Computed values

Crystal & System & Method & Remark & ¹¹⁵In quadrupole coupling C_Q (eQV_zz/h) [MHz] \\
\hline
amorphous-phase InGaZnO$_4$ & In atom (bonded to 5 O at 2.06 to 2.25 Å), quenched structure 4, no defects & r²SCAN with semicore states & such values missed their lab check, which had only other elements; a learned potential made the glass & -191 \\